Formula  Symmetry  System  Method  Remark  Result
amorphous In-Ga-Zn-O (In:Ga:Zn = 1:3:6)  -  O atom (neighbours Ga at 1.96 Å (which has 4 O), Ga at 1.98 Å (4 O), Zn at 1.98 Å (4 O), Zn at 2.24 Å (4 O); 2.81 Å from the defect) at an O vacancy (charge +2; the missing O was bonded to 2 Ga and 2 Zn; nearest metals Zn at 2.1 Å, Ga at 2.5 Å, Zn at 2.5 Å, Ga at 3.3 Å and Ga at 3.3 Å)  HSE06 ΔSCF on r2SCAN geometries  not checked against measurements; a learned potential made the glass; includes a lasting rearrangement of the glass; without the cell's charged background, about 0.2 eV higher per unit of positive charge  O 1s core-level shift (CLS) from the mean O binding energy in the pristine film 0.86 eV
SiO2(101) (α-cristobalite, single SiOH: 4.9 nm⁻²)  -  O atom (in C6H15O6Si; bonded to C and Si; accepting an H bond from O; one of 3 alike) of the adsorbed product of the step O-Si(OEt)3* + O3 → O-Si(OEt)2(OCHMe-OOOH)* (earlier: Si(OEt)4 binds at O-H and loses OEt as EtOH), coverage 0.61 per nm²  HSE06 ΔSCF on r2SCAN+rVV10 geometries  not checked against measurements; the product may have lower forms  O 1s XPS chemical shift with respect to gaseous tetraethyl orthosilicate (O bonded to C and Si) 0.85 eV
zincblende GaP  -  O_P-H_i associate, charge 0, atom: O with 3 Ga at 1.98 to 1.99 Å, part of the defect  r2SCAN ΔSCF  such values missed their lab check; one k-point can split like atoms by about 0.3 eV  O 1s binding energy minus that of oxygen substituting for phosphorus in charge state +1 -0.64 eV; initial-state O 1s binding-energy shift with respect to the O_P defect with charge +1 -0.79 eV; final-state component of the O 1s CLS (vs. O_P with q = +1) 0.15 eV
monoclinic HfO2  P21/c  Si on Hf's site next to interstitial Cu, charge +3, atom: O with 1 Cu at 1.82 Å, 1 Si at 1.86 Å and 2 Hf at 2.43 to 2.52 Å, 1.8 Å from the defect  HSE06 ΔSCF on r2SCAN geometries  such values missed their lab check  O 1s BE shift referenced to the same crystallographic site in the pristine host 1.91 eV; O 1s BE shift referenced to the mean over O sites in the pristine host 1.65 eV
amorphous In-Ga-O with In:Ga = 3:1  -  O atom (neighbours In at 2.09 Å (which has 5 O), In at 2.16 Å (6 O), In at 2.21 Å (5 O); 2.58 Å from the defect) at interstitial H (charge -1; as H on metal; nearest metals In at 1.7 Å, In at 2.0 Å, In at 3.0 Å, In at 3.3 Å and In at 3.4 Å)  LAK ΔSCF on r2SCAN geometries  not checked against measurements; a learned potential made the glass; usually not the lowest form at this charge; without the cell's charged background, about 0.2 eV higher per unit of positive charge  O 1s core-level shift (CLS) from the mean O binding energy in the pristine film -0.21 eV
amorphous Ga2O3  -  O atom (neighbours Ga at 1.88 Å (which has 4 O), Ga at 1.93 Å (4 O), Ga at 1.94 Å (5 O); 2.36 Å from the defect) at an O vacancy (charge 0; the missing O was bonded to 3 Ga; nearest metals Ga at 1.5 Å, Ga at 1.6 Å, Ga at 2.1 Å, Ga at 3.2 Å and Ga at 3.4 Å)  HSE06 ΔSCF on r2SCAN geometries  not checked against measurements; a learned potential made the glass  O 1s core-level shift (CLS) from the mean O binding energy in the pristine film 0.20 eV
amorphous In-Ga-O with In:Ga = 1:2  -  O atom (neighbours Ga at 1.88 Å (which has 5 O), Ga at 1.92 Å (5 O), In at 2.06 Å (5 O)), defect-free, quenched sample 8  r2SCAN ΔSCF  not checked against measurements; a learned potential made the glass  O 1s core-level shift (CLS) from the mean O binding energy in the pristine film -0.17 eV
4H-SiC(11-20)/SiO2 interface structure  -  O atom (bonded to 1 H at 0.97 Å and 2 Si at 1.79 to 1.80 Å; bonded to the added H; 0.5 Å into the amorphous SiO2 from the interface) at N on C's site with added H (charge +2; 0.5 Å into the 4H-SiC from the interface) in a stack  HSE06 ΔSCF  atoms' shifts narrowly missed their lab check; one small model of the interface  ΔEB(O 1s) referenced to the average line position inside the a-SiO2 layer without the defect 3.63 eV
HfO2/SiO2 (IL)/Si(001)  -  O atom (bonded to 4 Hf at 2.10 to 2.50 Å; 5.2 Å from the defect's centre; 3.1 Å into the amorphous HfO2 from the SiO2/HfO2 interface nearest the channel's upper face) at an O vacancy (charge 0; 4.5 Å into the amorphous HfO2 from the SiO2/HfO2 interface nearest the channel's upper face) in a stack  HSE06 ΔSCF  atoms' shifts narrowly missed their lab check; one small model of the interface; includes this model's interface dipole  O 1s BE shift vs. the mean BE inside defect-free a-SiO2 on the channel's top surface -1.68 eV
hexagonal La2O3  -  Al_La-Zr_La associate, charge +1, atom: O with 1 Al at 1.80 Å, 1 Zr at 2.14 Å and 2 La at 2.47 Å, 1.8 Å from the defect  PBEsol ΔSCF on r2SCAN geometries  such values missed their lab check  O 1s BE shift referenced to the same crystallographic site in the pristine host 0.80 eV; O 1s BE shift referenced to the mean over O sites in the pristine host 0.93 eV
monoclinic ZrO2  -  Sr_Zr-V_O associate, charge -2, on the O site with 3 Zr at 2.05 to 2.16 Å, atom: O with 2 Zr at 1.96 to 2.06 Å and 1 Sr at 2.30 Å, 2.3 Å from the defect  r2SCAN ΔSCF  such values missed their lab check  O 1s BE shift referenced to the same crystallographic site in the pristine host -0.90 eV; O 1s BE shift referenced to the mean over O sites in the pristine host -1.12 eV; initial-state term of ΔEB(O 1s) (defective minus perfect crystal, same site) -0.93 eV; ΔEB(O 1s) due to final-state effects (vs. the same site in the pristine host) 0.03 eV
bare Al(111)  -  O atom (bonded to Ru) of intact adsorbed RuO4, coverage 0.91 per nm²  PBEsol ΔSCF on r2SCAN+rVV10 geometries  not checked against measurements; at best metastable, as a reacted form is lower; a charge-transfer final state, so the main line may lie higher  BE(O 1s) + Φ(adsorbate-free surface) − BE(O 1s, O bonded to Ru in RuO4 gas) -5.34 eV
Al2O3 on InGaZn4O7 (both amorphous)  -  O atom (bonded to 2 Zn at 1.89 to 1.96 Å and 1 In at 2.01 Å; 4.7 Å from the defect's centre; 6.3 Å into the amorphous InGaZn4O7 from the interface) at N on O's site with added H (charge 0; 6.8 Å into the amorphous InGaZn4O7 from the interface) in a stack  HSE06 ΔSCF  atoms' shifts narrowly missed their lab check; one small model of the interface; includes a wider rearrangement of the stack  ΔEB(O 1s) referenced to the average line position inside the a-InGaZn4O7 layer without the defect -0.54 eV
pristine TiN(100)  -  O atom (in C4H10O3P; bonded to H and P) of reacted BuPO3H2 (split into C4H10O3P (on Ti) and H (on Ti)), coverage 0.56 per nm²  RPBE ΔSCF on r2SCAN+rVV10 geometries  not checked against measurements; other products may be lower; the hole is probably overscreened in this small cell  core-level O 1s binding-energy shift (relative to O bonded to H and P in gaseous BuPO3H2, after adding the adsorbate-free surface's work function) -4.33 eV
amorphous In-Zn-O with In:Zn = 1:5  -  O atom (neighbours Zn at 1.97 Å (which has 4 O), Zn at 2.01 Å (5 O), Zn at 2.01 Å (4 O), In at 2.21 Å (5 O)), defect-free, quenched sample 4  HSE06 ΔSCF on r2SCAN geometries  not checked against measurements; a learned potential made the glass  O 1s core-level shift (CLS) from the mean O binding energy in the pristine film -0.02 eV
SiO2/strained-Si0.75Ge0.25(110) (in-plane lattice constant of Si)  -  O atom (bonded to 2 Si at 1.61 to 1.68 Å with an angle of 140°; 3.3 Å from the defect's centre; 0.8 Å into the amorphous SiO2 from the interface) at a Si dangling bond (backed by three Si, a centre of the Pb family) (charge -1; 0.5 Å into the Si0.75Ge0.25 from the interface) in a stack  PBEsol ΔSCF on HSE06 geometries  atoms' shifts narrowly missed their lab check; one small model of the interface  O 1s core-level shift (CLS) referenced to the same atom in the defect-free cell -0.47 eV; initial-state part of the defect-induced O 1s BE shift (same atom, with vs. without the defect) -0.45 eV; final-state contribution to the O 1s core-level shift relative to the same atom without the defect -0.02 eV